{"formula": "M-phase (P21/c) HfO₂ (110) film with 8 layers of metal ions and vacuum on both sides", "case": "uncovered surfaces, 2×1 periodic cell", "xc": "LDA on r2SCAN+rVV10 geometries", "remark": "not checked against measurements", "γ_surf (mean of both faces) [J m-2]": 1.72, "ΔE_tot w.r.t. the bulk P21/c phase [meV per cation]": 508.1, "absolute vacuum-level difference between the two surfaces [eV]": 0.00}
{"formula": "free-standing wurtzite (P6_3mc) AlN(101̄0) slab with 6 cation layers", "case": "2×1 surface unit cell, area 31 Å², NH₃ adsorbed on both sides, 1 on each", "xc": "PBEsol on r2SCAN+rVV10 geometries", "remark": "not checked against measurements; sensitive to the arrangement of H", "absolute vacuum-level difference between the two surfaces [eV]": 0.00}
{"formula": "the gas-phase dissociative ionization e⁻ + ZnEtPh → ZnEt⁺ + Ph + 2 e⁻", "xc": "PBE0-D3(BJ)//ωB97X-D3(BJ)", "remark": "not checked against measurements", "minimum energy thermochemically required for the reaction at 0 K [eV]": 10.31}
{"formula": "bare Cu(111)", "case": "reaction HfCp(NMe2)3 → Hf(C5H5)(NMe2)2* + NMe2* (HfCp(NMe2)3 = (cyclopentadienyl)tris(dimethylamido)hafnium) at a full inhibitor layer of pyridine (bound by pyridine → C5H4N* + ½ H2; 4.7 per nm²), 1.48 nm² cell, gas at 10 Pa", "xc": "transition-state theory on optB88-vdW//r2SCAN+rVV10", "remark": "not checked against measurements; a surface atom is drawn up, over an unknown barrier; from a constrained structure, not a true saddle; the final products' energy is unknown; with estimated vibrations", "base-10 logarithm of the per-site net rate in s⁻¹ at 150 °C, assuming no competing reactions": -36.3, "base-10 logarithm of the per-site net rate in s⁻¹ at 250 °C, assuming no competing reactions": -30.4, "base-10 logarithm of the per-site net rate in s⁻¹ at 350 °C, assuming no competing reactions": -26.4}
{"formula": "gas-phase reaction ZrCl3(NEt2) → ZrCl3(NHEt) + C2H4", "xc": "CCSD(T)//PBE0-D3(BJ)", "remark": "not checked against measurements", "reaction enthalpy ΔH_r at T = 298 K [kJ mol⁻¹]": 84.0}
{"formula": "α-cristobalite SiO2(101) with 4.9 single silanols per nm²", "case": "etch step (*NH)(*O)2SiF + HF(g) + H2O(g) → (*O)2SiF2···*NH2 + H2O(g) (HF adding across the Si-N back bond, with H2O as the proton's relay; NH in place of one of the site's O neighbours), 1.63 nm² cell", "xc": "transition-state theory on HSE06-D3(BJ)//r2SCAN+rVV10", "remark": "r2SCAN+rVV10 missed its lab check on barriers", "common logarithm of the elementary-step rate constant in s⁻¹ at 25 °C, referenced to the adsorbed state": -5.4, "common logarithm of the elementary-step rate constant in s⁻¹ at 250 °C, referenced to the adsorbed state": 1.8, "common logarithm of the elementary-step rate constant in s⁻¹ at 600 °C, referenced to the adsorbed state": 5.6}
{"formula": "acetylacetone (enol) adsorbed on amorphous Si2N2O with 1.7 NH2, 3.4 OH and 3.4 NH per nm²", "case": "molecular adsorption, coverage 0.85 nm⁻²", "xc": "r2SCAN+rVV10", "remark": "one small patch, and a learned potential made the glass; the surface is metastable, as it has a lower form", "min. d(H···O), H-bond with surface O-H as the donor [Å]": 1.85, "maximum adsorption-induced O–H bond length change [Å]": -0.011, "maximum adsorption-induced C–O bond length change [Å]": 0.010}
{"formula": "gaseous WHCl3", "case": "name: trichlorohydridotungsten", "xc": "ωB97X-D3(BJ)", "q_Hirshfeld(W) [e]": 0.43, "q_Hirshfeld(H) [e]": -0.08, "Hirshfeld charge per Cl atom [e]": -0.12, "Hirshfeld spin on W": 1.62, "Hirshfeld spin on H": 0.03, "spin population (Hirshfeld) of each chlorine atom": 0.12}